DFT results

| Crystal | Case | Theory | Remark | Result |
|---|---|---|---|---|
| ferroelectric orthorhombic HfO2 | complex of interstitial H and Ta at the Hf position, charge -3, C1 symmetry, local vibrational mode: the highest of 3 | HSE06 at r2SCAN's lattice | - | harmonic vibrational frequency 1895 cm⁻¹ |
| α-cristobalite SiO2(101) with 4.9 single silanols per nm² | band of the O-H stretch of weakly hydrogen-bonded OH bonded to In and Si (one mode per cell) at the reacting site before the step In-O-H* + HfCl4 → In-O-HfCl3* + HCl (earlier: InMe3 binds at O-H and loses Me as CH4, then H2O replaces the grafted group's Me with OH, releasing CH4 (twice)), 1.6 nm² cell | r2SCAN+rVV10 | such values missed their lab check in r2SCAN+rVV10 | harmonic frequency 3589 cm⁻¹; harmonic wavenumber ν̃ of the deuterated analogue (D instead of H) 2613 cm⁻¹ |
| sphalerite ZnTe | complex of interstitial H and P at the Te position, charge 0, C3v symmetry, local vibrational mode: the highest of 7 found about its light atoms, mainly a stretch of P-H | r2SCAN | the defect has a further local mode, which wasn't calculated | harmonic vibrational frequency 2230 cm⁻¹; harmonic vibrational frequency (64-site supercell, single k-point) 2249 cm⁻¹; ω_harm (defect H → D) 1600 cm⁻¹ |
| Si(100)-(2×1), with one H on each dimer atom | band of the antisymmetric stretch of H bonded to two B (the higher in wavenumber of 2 such; one mode per cell) at the reacting site after the step Si-H* + B2H6 → Si-B2H5* + H2, 1.2 nm² cell | rev-vdW-DF2 | the product may have lower forms | harmonic frequency 1763 cm⁻¹ |